Simulation summary

According to r2SCAN, orthorhombic BaSrTa2O7 (Immm) has a CBM effective mass of 0.50 m_0.

According to r2SCAN, cubic Ba2InNpO6 (Fm-3m) has a CBM effective mass of 2.30 m_0.

According to r²SCAN+rVV10, rhombohedral Na2ZrI6 (R-3) has a CBM effective mass of 3.00 m_0.

According to r2SCAN, ZnRh5S8 (F-43m) has a CBM effective mass of 1.00 m_0.

At the r²SCAN+U level, triclinic V2OF5 (P1) shows a CBM effective mass of 11.00 m_0.

At the r²SCAN+U level, tetragonal RaFe2AmO5 (P4/nmm) shows a CBM effective mass of 0.67 m_0.

At the r2SCAN level, Na2LiOCl (P4/mmm) shows a CBM effective mass of 0.43 m_0.

According to r2SCAN, monoclinic Ca3Cu3(PO4)4 (P21/c) has a CBM effective mass of 31.00 m_0.

At the r2SCAN level, monoclinic Tl3PaF7 (Cm) shows a CBM effective mass of 1.10 m_0.

At the r²SCAN+rVV10 level, monoclinic ordered SnBr0.5Cl1.5 (C2/m) shows a CBM effective mass of 0.53 m_0.

At the r2SCAN level, AcBeH5 (R-3c) shows a CBM effective mass of 1.20 m_0.

According to r²SCAN+rVV10, monoclinic C8H12CdN6S4 (P21/c) has a CBM effective mass of 4.30 m_0.

At the r²SCAN+rVV10 level, monoclinic PbBi4S7 (Cm) shows a CBM effective mass of 0.24 m_0.

At the r²SCAN+rVV10 level, monoclinic C14H20N2O2 (P21/c) shows a CBM effective mass of 7.60 m_0.

At the r2SCAN level, triclinic CaBi6V4O20 (P-1) shows a CBM effective mass of 3.40 m_0.

At the r2SCAN level, tetragonal BiAlO3 (I4/mcm) shows a CBM effective mass of 0.25 m_0.

According to r²SCAN+rVV10, Sr2AuSb (Fm-3m) has a CBM effective mass of 0.18 m_0.

According to r²SCAN+rVV10, anti-Ruddlesden-Popper Ba4Sb2O (I4/mmm) has a CBM effective mass of 0.25 m_0.

According to r2SCAN, orthorhombic Ca2HfH8 (Imm2) has a CBM effective mass of 1.10 m_0.

At the r²SCAN+rVV10 level, monoclinic CaBi4S7 (Cm) shows a CBM effective mass of 0.30 m_0.

According to r²SCAN+rVV10, trigonal Rb2Sn2SbAs (P3m1) has a CBM effective mass of 0.23 m_0.

At the r²SCAN+rVV10 level, AgPuH2Cl8 (P-1) shows a CBM effective mass of 12.00 m_0.

At the r²SCAN+U level, rhombohedral Y2ZnNiO6 (R-3) shows a CBM effective mass of 2.00 m_0.

At the r2SCAN level, monoclinic SrAgSbS3 (P21/m) shows a CBM effective mass of 0.39 m_0.